HSE06 predicts that Ti₄Mg₂CN (space group P3̄m1) has a calculated VBM–CBM gap of 0.00 eV.

HSE06 gives a (001)-cut slab of CuAg₄ (~9 Å thick ({111} of the parent cubic lattice), outermost Ag replaced by Au) a calculated VBM–CBM gap of 0.00 eV.